Calculated properties

Q: What does r2SCAN give for 155Gd Mössbauer spectroscopy of Gd3 O7 V1 (C222₁)?
A: The mean isomer shift δ with respect to a source in SmPd₃ is 0.51 mm/s.